DFT results

Y3Co4As4 (Immm) was studied in optB88-vdW (remark: doubtful: it includes the strain energy of another functional's geometry), where its energy of formation equals -0.79 eV/atom.

Within r2SCAN meta-GGA, CsPF4 (C2) is found to have an energy of formation of -2.68 eV/atom.

AgZnIn2 (R-3m) was studied in r2SCAN meta-GGA, where its energy of formation equals 0.05 eV/atom.

orthorhombic Zn3MgCa4Ge4 (Imm2) was studied in GGA-PBEsol, where its energy of formation equals -0.53 eV/atom.

Within PET-OMat-S (machine-learned potential), PdAuAg2Sn6 (P2) (remark: doubtful: it relaxed to a cell whose proportions differ from the given one's by over 8%) is found to have an energy of formation of -0.09 eV/atom.

Within BEEF-vdW, monoclinic GaPd8Fe2 (C2/m) (remark: doubtful: it includes the strain energy of another functional's geometry) is found to have an energy of formation of -0.17 eV/atom.

Within PET-OMat-S (machine-learned potential), ZnSb4Te7 (P-3m1) (remark: doubtful: it includes the strain energy of another functional's geometry) is found to have an energy of formation of -0.14 eV/atom.

Within r2SCAN meta-GGA, CsNa2TaSe4 (I-42m) is found to have an energy of formation of -1.25 eV/atom.

Within GGA-PBEsol, W3MoCu2Al10 (P4/mmm) is found to have an energy of formation of -0.17 eV/atom.

Within rMS-RPBEl, orthorhombic AlNiRhMn (Pmmm) (remark: doubtful: it includes the strain energy of another functional's geometry) is found to have an energy of formation of -0.61 eV/atom.

tetragonal Ni2MnMgN (P4/mmm) was studied in GGA-PBEsol (remark: doubtful), where its energy of formation equals -0.26 eV/atom.

Within SG4, orthorhombic BiSn4Ga2As (Aem2) (remark: doubtful: it includes the strain energy of another functional's geometry) is found to have an energy of formation of 0.06 eV/atom.

Within GGA-PBEsol, HgAsN (P3m1) is found to have an energy of formation of 0.39 eV/atom.

Within PET-OMat-S (machine-learned potential), AlB6P7 (R3) is found to have an energy of formation of -0.33 eV/atom.

Within r2SCAN meta-GGA, hexagonal Hf4C2TeSe (P-6m2) is found to have an energy of formation of -1.15 eV/atom.

Within r2SCAN meta-GGA, tetragonal VCaNO2 (I4/mcm) is found to have an energy of formation of -2.28 eV/atom.

tetragonal Mg3Hg2S4Se (I-4m2) was studied in PET-MAD-S 1.6 (machine-learned potential), where its energy of formation equals -1.05 eV/atom.

Within RPA@r2SCAN, CuAl2PSe2 (I-4m2) is found to have an energy of formation of -0.83 eV/atom.

rhombohedral Fe3Pt2Pd3 (R-3m) was studied in DFT-LDA (remark: not the ground state; doubtful: it includes the strain energy of another functional's geometry), where its energy of formation equals 0.07 eV/atom.

orthorhombic Al2Ge3 (Fmmm) was studied in HSE06 hybrid DFT, where its energy of formation equals 0.28 eV/atom.

Within GAM, rhombohedral Zr5B4 (R-3m) is found to have an energy of formation of 0.00 eV/atom.

hexagonal Al2Cu3Ti (P6_3/mmc) was studied in r2SCAN meta-GGA, where its energy of formation equals -0.28 eV/atom.

Within OFR2, rhombohedral WNb2Hf2C5 (R3m) (10% unlike-species pairs, R3m ordering) (remark: doubtful: it includes the strain energy of another functional's geometry) is found to have an energy of formation of -0.71 eV/atom.

tetragonal Bi2ZnCdLa2O2 (P-4m2) was studied in MACE-MPA-0 (machine-learned potential), where its energy of formation equals -1.70 eV/atom.

Within GGA-PBEsol, tetragonal Al2SbBi (P-4m2) is found to have an energy of formation of 0.00 eV/atom.

Within GGA-PBEsol, tetragonal Sn2AgNi4Sb (I4/mmm) is found to have an energy of formation of 0.18 eV/atom.

tetragonal Al2CuIr2MnZr2 (P-4m2) was studied in r2SCAN meta-GGA, where its energy of formation equals -0.69 eV/atom.

Within HSE06 hybrid DFT, orthorhombic WLaO4 (Cmmm) is found to have an energy of formation of -2.48 eV/atom.

Within WC, Ca2LaNbO6 (C2/m) (remark: doubtful: it includes the strain energy of another functional's geometry) is found to have an energy of formation of -3.08 eV/atom.

Within rev-vdW-DF2, monoclinic H2MgF4 (C2/m) is found to have an energy of formation of -2.38 eV/atom.

monoclinic AgCuPt6Fe2 (Cm) was studied in rSCAN (remark: doubtful: it includes the strain energy of another functional's geometry), where its energy of formation equals -0.17 eV/atom.

orthorhombic GaPd6Zr (Cmmm) (ordered Cmmm structure) was studied in PET-OMat-S (machine-learned potential), where its energy of formation equals -0.65 eV/atom.